- In-Ga-Zn oxide (amorphous, 5:1:3 metal atomic ratio), H on metal at an O vacancy holding one H (charge -1; with two electrons trapped on metals): LAK on r2SCAN geometries (remark: such values missed their lab check, which had only other elements; a learned potential made the glass; most sites may ionize in a larger cell; most sites are probably less stable than at charge +1) unsigned quadrupolar coupling C_Q of the ²H nucleus, average of 6 sites 0.067 MHz, min. absolute ²H QCC (C_Q, 6 sites) 0.036 MHz, ²H C_Q magnitude (max. of 6 sites) 0.088 MHz, 1σ variation over 6 sites in the unsigned ²H NMR quadrupolar coupling C_Q 0.022 MHz
- gas-phase reaction cyclo[CH(SiI3)CHCHCHCH] → cyclo[CH(SiI2)CHCHCHCH] + I: a collision-limit estimate on ωB97M(2)//PBE0-D3(BJ) with Lindemann falloff (remark: not checked against measurements) lg(k_upper / s⁻¹) at 300 °C, 100 Pa of N2 -9.6
- ordered Sc0.125Al0.875N [Cm, #8], interstitial Mo (Mo_i), ordered alloy: HSE06 hybrid DFT (remark: a lower state may be missing; less sure for a partly filled d or f shell; the host's gap may be too narrow; this method missed its lab check) (+2/+3) level relative to the valence band maximum 1.92 eV, (+2/+3) level's depth below the conduction band minimum 3.45 eV, (+1/+2) level relative to the valence band maximum 2.74 eV, (+1/+2) level's depth below the conduction band minimum 2.64 eV, (0/+1) level relative to the valence band maximum 3.99 eV, (0/+1) level's depth below the conduction band minimum 1.38 eV
- the reaction 5 MoCl4(g) + 16 SiHCl3(g) → Mo5Si3(s) + 13 SiCl4(g) + 16 HCl(g): ωB97M-V with measured sublimation enthalpies and rev-vdW-DF2's formation energy of the solid (remark: this method missed its lab check) reaction enthalpy ΔH at T = 298 K -9.06 eV